Calculated properties

Formula & Symmetry & Case & Theory & Calculated band gap [eV] & measured \\
\hline
Hf₂NbO₈W & Cm, No. 8 & - & r²SCAN & 0.00 & - \\
NaTaO$_2$S & P4/mmm, #123 & - & HSE & 2.24 & - \\
YSc$_2$InN$_4$ & I-4m2, #119 & - & HSEsol & 1.76 & - \\
CdHgTe$_2$ & Pmc2$_1$, #26 & +1.2% [100] uniaxial strain & r²SCAN & 0.28 & - \\
LaBiAl2O6 & P4/nbm & - & r2SCAN0 & 5.23 & - \\
InGa$_3$O$_6$ & Cm, #8 & - & GGA-PBEsol & 1.56 & (In0.25Ga0.75)2O3 (alloy): band gap = 4.55 eV (PLD film) \\
ScGa2AlO6 & R3 & - & DFT-LDA & 3.67 & - \\
GaAlN$_2$ & R3m, #160 & - & GGA-PBEsol & 2.62 & - \\
SnSiO$_4$ & Cmmm, #65 & - & DFT-LDA & 1.71 & - \\
YBaCuFeO$_5$ & P4mm, #99 & +3% [001] uniaxial strain & revPBE & 0.00 & - \\
B4 magnesium selenide & - & - & HSE06@PBE & 3.44 & MgSe (zincblende, F-43m): band gap = 4.0 eV \\
corundum-type dititanium trioxide & - & +0.5% [0001] uniaxial strain & GGA-PBE & 0.00 & unstrained Ti2O3 (corundum, R-3c): band gap = 0.2 eV (298 K) \\
WMo$_3$Te$_8$ & Pmm2, #25 & +1% (010) biaxial strain & HSE06@PBE & 1.10 & - \\
TaNbO5 & P2/m & at 20 GPa & GGA-PBE & 2.27 & - \\
InSbTeSe & Ima2 & - & r²SCAN & 0.00 & - \\
Mo$_2$Re & Fmmm, #69 & (001) in-plane biaxial strain of +2%, no out-of-plane cell relaxation & GGA-PBE & 0.00 & unstrained Mo2Re (phase not stated): band gap = 0 eV (a metal, no gap) \\